When Ca(Zn) in ZnInGaO4 in R3m, no. 160 (ordered model, neutral, 1e20 defects/cm³) is calculated with HSE06 (partly with r²SCAN force constants) + T-matrix and Boltzmann transport (remark: the same calculation in r2SCAN missed its lab check; the real, disordered material conducts heat much less well), the average phonon-defect scattering rate at 0.5 THz is 0.028 ns⁻¹, the average phonon-defect scattering rate at 1 THz is 0.42 ns⁻¹ and the average phonon-defect scattering rate at 1.5 THz is 3.2 ns⁻¹.
We ran HSE06 (partly with r²SCAN force constants) + T-matrix and Boltzmann transport on Br on O's site in wurtzite ZnO in P63mc (charge +1, no free-carrier scattering, 1e20 defects/cm³) (remark: the same calculation in r2SCAN missed its lab check on dopants that give free carriers; the defect's scattering is probably a little low; the longest shear waves are probably too slow) and found that its average phonon-defect scattering rate at 0.5 THz is 0.021 ns⁻¹ and its average phonon-defect scattering rate at 1 THz is 0.50 ns⁻¹.